First-principles data

InAsS4 in #82, at 300 K; r2SCAN+rVV10; phonon frequency below which 50% of the heat is carried for a grain size of 100 nm: 41 cm^-1; phonon frequency below which 90% of the heat is carried for a grain size of 100 nm: 73 cm^-1
Nb3HfO6 in #148, at 300 K; r²SCAN; phonon frequency below which 50% of the heat is carried for a grain size of 100 nm: 73 cm^-1; phonon frequency below which 90% of the heat is carried for a grain size of 100 nm: 164 cm^-1
In5La3S12 in #230, at 600 K; r2SCAN+rVV10; phonon frequency below which 50% of the heat is carried for a grain size of 100 nm: 29 cm^-1; phonon frequency below which 90% of the heat is carried for a grain size of 100 nm: 102 cm^-1
CuGeAsS in R3m, at 600 K; r²SCAN; phonon frequency below which 50% of the heat is carried for a grain size of 100 nm: 61 cm^-1; phonon frequency below which 90% of the heat is carried for a grain size of 100 nm: 113 cm^-1
Pb2TeO5 in #15, at 300 K; r²SCAN; phonon frequency below which 50% of the heat is carried for a grain size of 100 nm: 73 cm^-1; phonon frequency below which 90% of the heat is carried for a grain size of 100 nm: 436 cm^-1
InHgAsSe in #160, at 300 K; r2SCAN+rVV10; phonon frequency below which 50% of the heat is carried for a grain size of 100 nm: 48 cm^-1; phonon frequency below which 90% of the heat is carried for a grain size of 100 nm: 115 cm^-1
MnNiSe2 in #164, at 600 K; r²SCAN; phonon frequency below which 50% of the heat is carried for a grain size of 100 nm: 90 cm^-1; phonon frequency below which 90% of the heat is carried for a grain size of 100 nm: 153 cm^-1
TcCl3 in C2/m, at 300 K; r2SCAN+rVV10; phonon frequency below which 50% of the heat is carried for a grain size of 100 nm: 64 cm^-1; phonon frequency below which 90% of the heat is carried for a grain size of 100 nm: 140 cm^-1